GeSiSe3 (P21/c); r²SCAN+D4; formation energy per atom: -0.28 eV/atom
Y3PdAl3Si2 (P-62m); r²SCAN, with independent particles; extinction coefficient κ of the film at a wavelength of 365 nm: 2.83; refractive index n of the film at 365 nm: 2.62
Hf2AlC MAX phase, (0001) face; r²SCAN; specific surface energy: 2.07 J/m2
LaHfRh (P4/nmm); r²SCAN; atomic volume: 24.3 A^3/atom
BABF (P-62c); r²SCANh; magnetic moment per atom: 0.00 μ_B/atom
dihafnium silicide (I4/mcm); the RPA on formation and cohesion (on r²SCAN's orbitals); E_f (RPA): -0.71 eV/atom; cohesive energy E_coh from ACFDT-RPA: 6.42 eV/atom [measured: formation enthalpy -190 kJ/mol (298 K)]
Ba4TiO6 (R-3c); HSE06; largest principal value of the lattice thermal conductivity tensor at 300 K (HSE06, phonon BTE): 2.09 W/(m K)
Mn5Ga (Cmmm); r²SCAN; bulk elastic modulus: 83 GPa
Zr5Pt3 (P63/mcm); r²SCAN; formation energy per atom: -0.91 eV/atom
PbTi2O6 (P-31m); HSE06; calculated bandgap energy: 2.54 eV
AgNb2Se4 (P3m1); r²SCAN+rVV10; bulk elastic modulus: 57 GPa
CaVO2 (R-3m), start: r²SCAN; spin-polarised G0W0 from r²SCAN; E(lowest empty d) − E_CBM (G0W0, r2SCAN starting point): 0.06 eV
scheelite-type silver pertechnetate; HSE06, with r²SCAN's spin-orbit correction; calculated band gap energy Eg of the photodiode material: 3.40 eV
Ba5Nb3O13 (P63/m); PBEsol, of the electrons alone, at long wavelengths; n: 1.906; birefringence Δn: 0.034
AlSiTe3 (P-31m), temperature: 300; Boltzmann equation in PET-OMAD, on a structure that the potential relaxed and DFT didn't; κC/(κP + κC) at 300 K (phonon BTE, ML potential): 3.93 %; four-phonon scattering fraction for heat-carrying phonons at 300 K (BTE, MLIP): 7.8 %; MLIP-BTE mean free path Λ50 at 50% thermal conductivity accumulation at 300 K: 38.4 nm; κ_lat (a axis, 300 K, MLIP-BTE): 5.30 W/(m K); b-axis lattice thermal conductivity at 300 K (machine-learned interatomic potential, phonon BTE): 5.30 W/(m K); lattice thermal conductivity along [001] at 300 K obtained by solving the BTE with MLIP force constants: 0.62 W/(m K)
BaCrTeO6 (C2); Boltzmann equation in r²SCAN+U (remark: without scattering by spins); lattice thermal conductivity anisotropy κ_max/κ_min at 300 K (r2SCAN+U, BTE): 1.78; lowest directional κL at 300 K (r2SCAN+U, phonon BTE): 2.30 W/(m K); average lattice thermal conductivity at 300 K (r2SCAN+U): 3.50 W/(m K)
Bi2Ga4O9 (P21212), temperature: 300; r²SCAN; r2SCAN BTE lattice thermal conductivity along c at 300 K: 2.24 W/(m K)
weberite-type Y3TaO7 (C2221); HSE06; formation energy per atom: -3.56 eV/atom
ordered ZnTe0.8Se0.2 (Imm2), (100) face; r²SCAN+rVV10; E_vac − E_VBM: 5.50 eV
AgAl3As2Se2 (P-4m2); HSE06; atomic volume: 23.9 A^3/atom
ZnBe3Te4 (P-43m), (110) face; r²SCAN; specific surface energy: 0.39 J/m2
Ta6MoFe (I4/mmm); Meep, on r²SCAN; extinction ratio of the wire grid at 193 nm: 21.1 dB; transmission of the wire grid at 193 nm: 39 %
AlCrW2O8 (P2/c); r²SCAN+U; modulus of rigidity (G): 107 GPa; Young's modulus: 279 GPa
SrAg2In3 (C2/m); r²SCAN; magnetic moment per atom: 0.00 μ_B/atom